Formula; Symmetry; Case; Theory; Remark; Result; experimental value
zinc-blende indium arsenide; F-43m; iodine on the arsenic site, atoms exchanged with reservoirs of the pure elements; rev-vdW-DF2 with HSE06 band edges; "not converged with the cell's size; not checked against measurements"; "defect formation energy with EF halfway between the VBM and CBM 0.09 eV; most stable charge state with the Fermi level at midgap 2 e"; -
SiH3OH* → SiH2OH* + H* on the Si-terminated tetragonal WSi2(112) surface; -; -; rev-vdW-DF2; this method missed its lab check; "activation energy from the adsorbed reactant 0.37 eV; saddle-point energy with respect to the gaseous reactant -0.23 eV"; -
β-silicon nitride; P63/m; interstitial hydrogen, charge 0, spin 1/2, about C3h symmetry, nucleus: Si with 4 N at 1.73 to 1.74 Å, 3.96 Å from the atom with the most spin, mean of 6 alike; PBEsol on HSE06 geometries; this charge is never the stable one; ∫(ρ↑ − ρ↓) dV over the atom's Voronoi cell 0.000 electrons; -
(110) tungsten surface; Im-3m; reconstruction not included; RPBE on rescaled PBEsol geometries; not checked against measurements; E_vac − EF 4.66 eV; work function = 5.25 eV ((110) face, clean surface before Cs exposure)
CH3 adsorbed on the MeCp-precovered Ir(111) surface (1.9 MeCp/nm²); -; surface cell area 1.61 nm²; rev-vdW-DF2; this method missed its lab check on clean surfaces; E_ads (negative if bound) -2.21 eV; -
fcc Cu(111) under a thin melt-quenched Al2O3 layer; -; layer of 51 atoms per nm², mean of 2 samples, 89 Å² surface cell; r2SCAN meta-GGA; a learned potential made the layer; "average interfacial Cu-Al bond length (added atoms to substrate) 2.75 Å; average interfacial Cu-O bond length (added atoms to substrate) 2.08 Å"; -
protonolysis reaction WCl5(g) + N2H4(g) → W(NH2NH)Cl4(g) + HCl(g); -; -; PBE0-D3(BJ)//ωB97X-D3(BJ); "the same calculation in ωB97M-V missed its lab check on activation energies; a lower saddle may exist; a far lower saddle may exist; strong spin-orbit coupling is left out"; transition-state enthalpy at 298 K (relative to the separated reactants, doublet path, step 1 of 2) -43.7 kJ/mol; -
low-density a-InGaZnO4 model with ρ = 5.53 g·cm⁻³; -; "O atom (bonded to 3 Ga; 2.87 Å from the defect) at an O vacancy (charge +2; the missing O was bonded to 1 In, 1 Ga and 1 Zn; nearest metals Zn at 2.4 Å, In at 2.5 Å, Ga at 2.7 Å, Zn at 3.0 Å and In at 3.2 Å)"; r2SCAN meta-GGA; "not checked against measurements; a learned potential made the glass; without the cell's charged background, about 0.2 eV higher per unit of positive charge; with the core hole its sign may differ"; "initial-state contribution to the O 1s binding energy shift from the average over O atoms in the defect-free film 0.33 eV; initial-state O 1s core-level binding energy shift relative to the same atom in the defect-free structure -0.07 eV"; -
zinc and silicon co-doped AlN, hexagonal BN-like polymorph with planarity enforced, 8.33% and 8.33% of cation sites respectively; -; epitaxial constraint: wurtzite-phase (0001), biaxial strain -2%, single quasirandom configuration, Al40Zn4Si4N48; HSE06 on r²SCAN+rVV10 geometries; not checked against measurements; energy difference from the wurtzite film, E − E_film(wurtzite) 608.6 meV per formula unit; -
zinc-blende Ge0.5Si0.5; -; tin on the germanium site; DD-RSH-CAM; -; only stable charge state 0.00 e; -
gas-phase dissociation GaMe3(C2H4) → GaMe2(C2H4) + CH3; -; -; PBE0-D3(BJ)//ωB97X-D3(BJ); not checked against measurements; D_0 2.52 eV; -
an O vacancy in amorphous In-Ga-Zn oxide (In:Ga:Zn = 1:1:2); -; -; HISS; "a learned potential made the glass; not checked against measurements"; SD across samples of the long-range migration barrier (from the deepest site), charge +2 0.25 eV; -